Computed values

* non-crystalline In-Zn oxide of metal composition In:Zn = 5:1, In atom (bonded to 5 O; 3.86 Å from the defect) at an O vacancy holding two H (charge +2; as one H on metal and a hydroxyl; the missing O was bonded to 3 In; nearest metals In at 2.0 Å, In at 2.3 Å, In at 2.7 Å, Zn at 2.8 Å and In at 3.5 Å): HSE06 on r2SCAN geometries (remark: such values missed their lab check, which had only other elements; a learned potential made the glass) C_Q(¹¹⁵In) 133 MHz